Hf$_2$Pt$_3$Ni$_3$ [P6$_3$/mmc, No. 194], Ti$_{\mathrm{Hf}}$ defect (site 2 of 2), 1 out of 12 / DFT (PBEsol) / density of states within about 0.4 eV of the Fermi level: 0.242 states/eV per atom
Cs$_2$SeF$_2$Cl$_4$ [I4/mmm, No. 139], Sb$_{\mathrm{Se}}$ defect, 1 out of 4 / r2SCAN meta-GGA / net spin moment of the cell: 1 μB / largest spin moment on one atom: 0.176 μB
TiNb2Cu [P4mm], (110) surface, 6.9 Å film / DFT (PBEsol) / work function: 4.44 eV
PdNiP [P4/nmm, No. 129] / MACE-MPA-0 (machine-learned potential) / volume: 12.9 Å³/atom
Mg$_2$LaZn$_3$ [P6/mmm, No. 191] / r²SCAN-L / density of states within about 0.4 eV of the Fermi level: 0.445 states/eV per atom
TiSiO4 [I41md] / r2SCAN meta-GGA / energy of formation: -3.05 eV/atom
Cs2Li3Br5 [C2/m], (010) surface, 8.7 Å film / HISS+SOC / calculated smallest direct gap: 5.741 eV
AlSnS$_2$ (11$\bar{2}$0) surface [R$\bar{3}$m, No. 166], 3.5 Å thick film / HSE06 hybrid DFT / work function: 4.94 eV
Cu$_2$Pd$_8$Pt [C2/m, No. 12] / DFT (PBEsol) / density of states within about 0.4 eV of the Fermi level: 1.357 states/eV per atom
WZ indium monophosphide, Hg$_{\mathrm{In}}$ defect, 1 out of 24 / DFT (PBEsol) (remark: doubtful) / substitution energy: 1.30 eV
CaMgAu2 [R-3m], (11-20) surface, 9.3 Å film / r²SCAN+SOC (remark: doubtful: it includes the strain energy of another functional's geometry) / surface energy: 0.91 J/m2
Ba$_5$Zn$_3$Cd$_3$ [P$\bar{6}$m2, No. 187] / optB86b-vdW / density of states within about 0.4 eV of the Fermi level: 0.916 states/eV per atom
Sr$_6$Pt$_2$Pd (10$\bar{1}$1) surface [P$\bar{3}$1m, No. 162], 14.1 Å thick film / DFT-LDA / calculated band gap: 0.00 eV
indium(II) sulfide [Pnnm, No. 58], Fe$_{\mathrm{S}}$ defect, 1 out of 16 / r²SCAN+rVV10 (remark: doubtful: it relaxed to a cell whose proportions differ from the given one's by over 8%) / substitution energy: 4.15 eV
ZrNbAlC [P$\bar{3}$m1, No. 164] / DFT-LDA / density of states within about 0.2 eV of the Fermi level: 0.339 states/eV per atom
YSc4Pd5 [P4/mmm], Cu substituting for Pd (site 2 of 3), 1 in 20 / PET-OMat-S (machine-learned potential) / substitution energy: 1.23 eV
TiRhP [P31m, No. 157], Se$_{\mathrm{P}}$ defect (next to 6 Rh and 3 Ti), 1 out of 9 / r²SCAN+D3(BJ)-ATM / substitution energy: 1.44 eV
Ga$_2$SiSe (110) surface [I$\bar{4}$2d, No. 122], 10.0 Å thick film / DFT-LDA (remark: doubtful: it includes the strain energy of another functional's geometry) / surface energy: 0.78 J/m2
Sc$_8$As$_3$PSe$_4$ [R$\bar{3}$m, No. 166], B$_{\mathrm{Se}}$ defect (site 1 of 2), 1 out of 8 / r2SCAN meta-GGA / density of states within about 0.4 eV of the Fermi level: 0.308 states/eV per atom
ScInAl [P-6m2], (11-20) surface, 7.0 Å film / HSE06 hybrid DFT (remark: doubtful) / density of states within about 0.2 eV of the Fermi level: 0.531 states/eV per atom
ordered Sn$_{0.5}$Si$_{1.5}$GeC [P3m1, No. 156], neutral V$_{\mathrm{Si}}$ defect (site 6 of 6), simulation box of 48 atoms / r2SCAN meta-GGA / largest shift of a host atom: 0.385 Å
LaOsGe3 [I4mm], (100) surface, 13.2 Å film / HSE06 hybrid DFT (remark: doubtful: it includes the strain energy of another functional's geometry) / surface energy: 1.30 J/m2
Rh5NiAl4 [P4/mmm] / DFT (PBEsol) / bulk modulus: 217 GPa
FePt$_4$ [R$\bar{3}$m, No. 166] / MS-PBEl / calculated band gap: 0.00 eV
TiNbO4 [Cm], neutral O vacancy (site 8 of 9), 36-atom cell, from the pure elements / MACE-MPA-0 (machine-learned potential) / defect formation energy: 5.14 eV
PbClBr (110) surface [Pnma, No. 62], 3.9 Å thick film / DFT (PBEsol) / electron affinity: 3.85 eV
TaNbGe (001) surface [Pnma, No. 62], 8.4 Å thick film / rev-vdW-DF2 / work function: 4.49 eV
PtSe$_2$Br$_2$, neutral V$_{\mathrm{Br}}$ defect in a sheet, simulation box of 20 atoms / HSE06 hybrid DFT / calculated widest gap near the Fermi level: 0.774 eV / calculated gap between filled and empty levels: 0.774 eV / net spin moment of the cell: 1 μB / largest spin moment on one atom: 0.377 μB
TaRuO4 [I41md], (110) surface, 4.8 Å film / HSE06 hybrid DFT / calculated band gap: 1.66 eV
Co$_4$Pt$_5$Zn [P4/mmm, No. 123], Fe$_{\mathrm{Pt}}$ defect (site 1 of 3), dopant: Fe, 10% / DFT (PBEsol) / lattice constant a: 2.678 Å / lattice constant c: 18.09 Å / mean distance from the doped site to its 12 nearest neighbours: 2.598 Å / change in volume per atom: -1.429 %
Ag$_8$As [I4/mmm, No. 139] / r²SCAN+SOC / density of states within about 0.4 eV of the Fermi level: 0.288 states/eV per atom
ZrMnZnCu$_3$ [R3m, No. 160] / DFT-LDA / density of states within about 0.4 eV of the Fermi level: 0.898 states/eV per atom / spin polarisation near the Fermi level: -56.31 % / largest spin moment on one atom: 3.207 μB / magnetocrystalline anisotropy (positive for an easy axis): 0.008 meV/atom / magnetocrystalline anisotropy per volume (positive for an easy axis): 0.092 MJ/m³ / orbital moment of the most magnetic element: 0.039 μB